Q: What does LAK on r²SCAN geometries give for an O atom (bonded to 1 In, 1 Ga and 1 Zn; 3.80 Å from the defect) at an O vacancy holding one H (charge +1; as H on metal; the missing O was bonded to 2 In, 1 Ga and 1 Zn; nearest metals In at 2.0 Å, Zn at 2.2 Å, In at 2.8 Å, Ga at 3.3 Å and Ga at 3.5 Å) in a-InGaZnO4 obtained at a quenching rate of 270 K ps⁻¹ (remark: such values missed their lab check; a learned potential made the glass; includes a lasting rearrangement of the glass)?
A: The nuclear quadrupole coupling constant C_Q of ¹⁷O is 3.23 MHz.